DFT (r2SCAN) run on monoclinic NiS2Se3Y6 [C2/m, no. 12] finished: density of states at the Fermi level = 0.29 per eV per atom
DFT (r2SCAN) run on monoclinic FeP6Si [C2/m, no. 12] finished: shear elastic modulus = 106 GPa, E-modulus = 251 GPa, Poisson's ratio = 0.18, crystal density = 3.64 g/cc, bulk modulus (K) = 132 GPa, A^U = 0.10
DFT (r2SCAN) run on tetragonal Ba2CuGa3Sn4 [P-4m2, no. 115] finished: intraband plasma frequency = 4.58 eV, vF,rms = 8.28 ×10⁵ m/s, ρ0λ product = 22.7 ×10⁻¹⁶ Ω m², minimum plasma frequency = 1.36 eV, largest principal plasma frequency = 5.52 eV, ρλ product along the best axis = 16.1 ×10⁻¹⁶ Ω m²
r2SCAN+rVV10 run on monoclinic C13H17BrN2O [P2_1, no. 4] finished: closest H–N contact distance = 1.02 Å, closest C–H contact distance = 1.08 Å, closest C–N contact distance = 1.31 Å, closest C–O contact distance = 1.37 Å, shortest C–C bond length = 1.39 Å, closest H–Br contact distance = 2.20 Å